Calculated properties

Formula, Case, Functional, Remark, "Co 2p3/2 core-level binding energy (CLBE, Fermi-level reference, aligned to one measured peak) [eV]"
clean (0001) surface of cobalt, "surface Co atom (bonded to H and 9 Co; level with the adsorbate-free surface's top heavy atom; one of 3 alike) beside adsorbed atomic H, coverage 1.19 per nm²", PBEsol ΔSCF on r2SCAN+rVV10 geometries, "its calibration, in a metal, may not carry over; about the mean of a spin-split line", 778.19